Calculated properties

At the N12 level, As substituting for Po in Hg2PoTe (space group P4/mmm) (1 in 8) shows a density of states within about 0.4 eV of the Fermi level of 0.601 states/eV per atom.
According to PBEsol, Zn replacing Pd (12-fold site) in rhombohedral Pd₈AuSn₆ intermetallic (space group R-3) (1 in every 16 substituted) has a density of states within about 0.4 eV of the Fermi level of 0.352 states/eV per atom.
At the SCAN+rVV10 level, trigonal yttrium scandium silver sulfide YSc₂Ag₃S₆ (space group P31m) shows an electron effective mass of 0.75 electron masses.
According to r2SCAN, a (110) slab of tetragonal MgZrZn₂ intermetallic (space group P4/mmm) (4.4-Å-thick slab) has a surface energy of 1.23 J/m².